Computed values

Sr5S4Se in C2/m
functional: PBEsol
elastic Debye temperature: 319.3 K